1. orthorhombic Cs₄Mg₂Cd₂Sb₃As in Fmm2: LDA mixing energy relative to Cs₂MgCdAs₂ and Cs₂MgCdSb₂ in the P4̄m2 structure 7.830 meV per atom